According to PBEsol at r2SCAN's lattice, a defect pair of substitutional C and substitutional S (C_Si–S_Si) in Si (elemental silicon) (charge +1, C3v symmetry, local vibrational mode: the only one, 2-fold degenerate) has a harmonic wavenumber for a supercell of 64 lattice sites with single-k-point sampling of 755 cm^-1.
According to r2SCAN+rVV10, a loss peak (mostly the scissor of NH2 bonded to Si; the lower in wavenumber of 2 such) in the infrared difference spectrum (after less before, reacting groups only, field normal to the surface, 20 cm-1 line width) of the step N-H* + Hf(NEtMe)4 → N-Hf(NEtMe)3* + HNEtMe on NH2-functionalized (101) face of α-cristobalite SiO2 (4.9 groups/nm²) (1.6 nm² cell) (remark: such values missed their lab check in r2SCAN+rVV10; one of several forms of this termination; the product may have lower forms) has a harmonic frequency of 1562 cm^-1.